Calculated properties

## Cl/Si0.5Ge0.5(100)-(2×1) with two Cl per dimer, one on each atom, surface Cl atom (bonded to Ge, and to Zn of the adsorbate; 0.1 Å above the adsorbate-free surface's top heavy atom) beside reacted ZnEt2 (split into C2H5ClZn (with Cl from the slab, on Cl) and C2H5 (on Ge)), coverage 0.82 per nm²
r2SCAN+rVV10 results
remark: one random arrangement of the alloy; other products may be lower
d_Cl-Ge: 2.23 Å
Cl–Zn(ads) bond length: 2.62 Å